| formula | symmetry | theory | result |
|---|---|---|---|
| SnS2O6F2 | P21/c, No. 14 | r2SCAN+rVV10 | bulk modulus K 20 GPa |
| InNb3P6O24 | R3, No. 146 | r²SCAN | second-order elastic constant C15 0.5 GPa |